Q: What does r2SCAN+rVV10 give for the reaction nPrCOOH → C4H7O2* + H* (by C-H scission; nPrCOOH = butanoic acid) on clean W(110) surface (slab cell with a surface area of 1.13 nm²) (remark: not checked against measurements)?
A: The reaction energy with the products still adsorbed and the surface annealed, referenced to the separated reactants is -2.42 eV.

Task: estimate the r2SCAN+rVV10 result for the reaction Ru(C6H6)(chd) → Ru(C6H6)* + chd (Ru(C6H6)(chd) = (benzene)(1,3-cyclohexadiene)ruthenium) at a full inhibitor layer of (dimethylamino)trimethylsilane (bound by SiMe3(NMe2) + H* → SiC3H9* + C2H7N; 2.8 per nm²) on amorphous SiO2 with 4.1×10¹⁴ OH/cm² (slab cell with a surface area of 1.45 nm²) (remark: not checked against measurements; a spectator ligand has slipped on or left its metal; one patch of a glass that a learned potential made; the slab has a lower form).
Answer: energy of the separated products relative to the separated reactants 3.42 eV

Q: What does optB88-vdW//rev-vdW-DF2 give for AlH3Br* → AlH2Br* + H* on Mo(110) (remark: this method puts whole depositions too far uphill; a bond is so stretched that an adsorbate may be little more than its pieces)?
A: The Δ_rE for separately adsorbed species is -0.18 eV.

Task: estimate the optB88-vdW//rev-vdW-DF2 result for loss of a C atom from CNH2* to the Co/Si-terminated CoSi(100) surface, leaving NH2* + C* (remark: not checked against measurements; the surface itself rearranges).
Answer: Δ_rE for separately adsorbed species -0.03 eV

Q: What does rev-vdW-DF2 give for the dissociation of adsorbed Pt(CH2CHCH2) into adsorbed Pt and CH2CHCH2 on the Si-terminated (011) surface of PtSi (lattice parameters b < a < c) (remark: this method puts whole depositions too far uphill)?
A: The Δ_rE for separately adsorbed species is 0.33 eV.

Q: What does rev-vdW-DF2//r2SCAN+rVV10 give for the reaction HfCp(NMe2)3 → C11H22HfN3* + H* (by C-H scission; HfCp(NMe2)3 = (cyclopentadienyl)tris(dimethylamido)hafnium) at a full inhibitor layer of HCOOH (bound by HCOOH → CHO2* + ½ H2; 7.6 per nm²) on clean Ru(0001) surface (slab cell with a surface area of 1.57 nm²) (remark: not checked against measurements; a product has no bond to the surface, and might desorb; the inhibitors move aside, over an unknown barrier)?
A: The energy of the adsorbed products relative to the separated reactants is 0.29 eV.

Task: estimate the rev-vdW-DF2 result for the ligand dissociation step CpAl(CH3CH(CH2)CH3) → Al(CH3CH(CH2)CH3) + Cp on Al3Sc(111) (Al/Sc-terminated, all species adsorbed) (remark: this method puts whole depositions too far uphill).
Answer: Δ_rE for separately adsorbed species -0.95 eV

Task: estimate the rev-vdW-DF2 result for the surface step cyclo[CH(CH2CH3)CH2CH2CH2CH2]* → cyclo[C(CH2CH3)CH2CH2CH2CH2]* + H* on the Ru/Si-terminated CsCl-type RuSi(110) surface (remark: not checked against measurements).
Answer: Δ_rE for separately adsorbed species 0.73 eV

Task: estimate the r2SCAN+rVV10 result for the reaction C5H9O2* + H2 → tBuCOOH + H* at a full inhibitor layer of pivalic acid (bound by tBuCOOH + NH2* → C5H9O2* + NH3; 3.4 per nm²) on amorphous Si3N4 surface with 4.3 NH2 nm⁻² and 4.3 NH nm⁻² (slab cell with a surface area of 1.16 nm²) (remark: this method missed its lab check on layers' densities and losses; its edge-sharing tetrahedra may be unusually reactive; one patch of a glass that a learned potential made; the slab has a lower form).
Answer: energy of the adsorbed products relative to the separated reactants 0.20 eV, energy of the separated products relative to the separated reactants 1.18 eV and desorption energy E_des of the gas-phase product 0.98 eV

Task: estimate the r2SCAN+rVV10//rev-vdW-DF2 result for splitting of chemisorbed MoOBr4 into adsorbed MoOBr3 and a bromine adatom on Si-terminated Mo3Si(110) (remark: this method puts whole depositions too far uphill).
Answer: Δ_rE for separately adsorbed species -0.71 eV

Task: estimate the optB88-vdW//rev-vdW-DF2 result for the reaction CHC(CH)CH* → CHCCH* + CH* on Si-terminated hexagonal MoSi2(10-11) (remark: not checked against measurements).
Answer: Δ_rE for separately adsorbed species 0.08 eV

Task: estimate the rev-vdW-DF2 result for CH3O* → HCHO* + H* on Rh(211) (remark: not checked against measurements).
Answer: Δ_rE for separately adsorbed species -0.07 eV

Q: What does ωB97M-V//r2SCAN+rVV10 give for the reaction O-H* + (O)2Zr(C5H5)(NMe2)* → (O)3Zr(C5H5)* + HNMe2 (later ligand exchange; following O-H* + ZrCp(NMe2)3 → O-Zr(C5H5)(NMe2)2* + HNMe2 and then O-H* + O-Zr(C5H5)(NMe2)2* → (O)2Zr(C5H5)(NMe2)* + HNMe2; the grafted Zr is bonded to three O of the surface) on hydroxylated monoclinic ZrO2(-111) with 4.5 bridging OH/nm² (lateral cell area of 1.33 nm²) (remark: not checked against measurements)?
A: The reaction energy with products at infinite separation is 1.62 eV, the ΔE(ads. products), pre-desorption reaction energy is 0.46 eV and the desorption energy E_des (gaseous product) is 1.16 eV.

Q: What does r2SCAN on r2SCAN+rVV10 geometries give for the reaction Ti-O + H2O → Ti-OH + H-O of one molecule with one Ti-O bond in TiSi2O6 in non-crystalline form (at a representative 1.8 Å Ti–O bond, with the attacked Ti coordinated by 5 O, and the leaving O by 1 Si and 1 Ti at 123° to that bond) (remark: the same calculation in r2SCAN+rVV10 missed its lab check on reaction energies; a learned potential made the glass; other bonds change too; the search is unsure in glasses with a metal; the attacked bond doesn't fully break)?
A: The product-state energy with the free molecule plus empty glass as the zero of energy (negative = more stable) is 0.07 eV.

Q: What does optB88-vdW//r2SCAN+rVV10 give for the reaction Ru(EtCp)2 → C14H17Ru* + H* (by C-H scission, on the surface's metal atoms; Ru(EtCp)2 = bis(ethylcyclopentadienyl)ruthenium) at a full inhibitor layer of trimethoxy(phenyl)silane (bound by SiPh(OMe)3 → SiC8H11O2* + CH3O*; 1.1 per nm²), less one molecule per cell, on clean (100) surface of TiN (slab cell with a surface area of 1.78 nm²) (remark: not checked against measurements; other bonds change too)?
A: The energy of the adsorbed products relative to the separated reactants is -0.39 eV.

Q: What does r2SCAN+rVV10 give for the reaction Si-H + H2 → Si-H + H2 of one molecule with one Si-H bond in amorphous SiCN:H with a hydrogen content of 39 at.% (simulation cell Si36N22C28H54) (for one reaction site picked to give a low-energy product, where H bonded to 1 Si is displaced from Si bonded to 1 H and 3 N, breaking a 1.46 Å bond) (remark: this method missed its lab check on reaction energies; the glass is a bond-switching model; an exchange, so it measures only a rearrangement of the glass)?
A: The reaction energy E_rxn (w.r.t. the isolated molecule and bare glass, by-product outgassed, negative if downhill) is -0.41 eV.

Q: What does rev-vdW-DF2 give for the reaction CH3CH* + O* → CH2CH* + OH* on Ir(211) (remark: not checked against measurements)?
A: The Δ_rE for separately adsorbed species is -0.27 eV.

Task: estimate the rev-vdW-DF2 result for the reaction MoO2Br2* → MoO2Br* + Br* on Mo/N-terminated β-Mo2N(001) (remark: this method puts whole depositions too far uphill).
Answer: Δ_rE for separately adsorbed species 0.09 eV

Q: What does RPBE//r2SCAN+rVV10 give for the reaction GeCl2(g) → GeCl2* (addition to dangling bonds; the Ge atom bridges the two sites) at two neighbouring atoms of a step's edge (bare Si and bare Si) on H-covered Si(001)-(2×1) with unrebonded SB step edges, apart from the reacting sites (lateral cell area of 4.73 nm²) (remark: not checked against measurements)?
A: The energy of reaction, from isolated reactants to product is -0.82 eV.

Task: estimate the r2SCAN+rVV10//rev-vdW-DF2 result for cleavage of adsorbed cyclo[CH(SiI3)CHCHCHCH] into adsorbed cyclopentadienyl and adsorbed SiI3 on the mixed Ni/Si-terminated NiSi(111) surface (remark: not checked against measurements).
Answer: Δ_rE for separately adsorbed species -1.19 eV

Q: What does r2SCAN+rVV10//rev-vdW-DF2 give for the reaction Cu(hfac)(cod)* → Cu(CF3C(O)CC(CF3)O)(cod)* + H* on Cu(111) (cod: 1,5-cyclooctadiene, hfac: hexafluoroacetylacetonate) (remark: this method puts whole depositions too far uphill)?
A: The Δ_rE for separately adsorbed species is -0.02 eV.

Task: estimate the RPBE//rev-vdW-DF2 result for the dissociation step *Ir(C2H4)F5 → *IrF5 + *C2H4 on the (110) facet of IrAl terminated by both Al and Ir (remark: this method puts whole depositions too far uphill).
Answer: Δ_rE for separately adsorbed species -0.96 eV

Q: What does rev-vdW-DF2 give for the reaction CCHCHC* + O* → CCHCC* + OH* on Co(0001) (remark: not checked against measurements)?
A: The Δ_rE for separately adsorbed species is 0.69 eV.

Task: estimate the optB88-vdW//rev-vdW-DF2 result for splitting of chemisorbed SiBrCl3 into adsorbed SiBrCl2 and a chlorine adatom on Si-terminated NbSi2(10-12) (remark: not checked against measurements).
Answer: Δ_rE for separately adsorbed species -1.18 eV